AlFeHfRh [F-43m], (110) slab, 10.8 Å film by DFT-HSE06 (remark: doubtful) → work function 4.28 eV
Al4RhRu3 [I4/mmm], (100) slab, 6.3 Å film by DFT-HSE06 → work function 4.80 eV